When C₄HfSi₃ in P3m1, trigonal is calculated with SevenNet-0 (machine-learned potential) (remark: without LO-TO splitting), the maximum zone-center phonon frequency (no LO-TO splitting) is 847 cm⁻¹.